PBEsol predicts that HoNi3B2 (P6/mmm) (remark: not the ground state) has an average volume per atom of 10.8 Å³ per atom. PBEsol gives pyrochlore V₂Y₂O₇ an electronic density of states near the Fermi level (within about 0.4 eV) of 0.478 states/eV per atom, a spin polarisation near the Fermi level of 97.93 % and a largest local spin magnetic moment μ_spin of 0.812 μB. HSE06 predicts that CdLi₂SiS₂Se₂ (Cc) (+1.5% biaxial strain in the (001) plane, other dimensions held) has a calculated E_gap of 2.90 eV. HSE06 gives Pd2AuCuSn4 (P-3m1) a bulk elastic modulus of 100 GPa.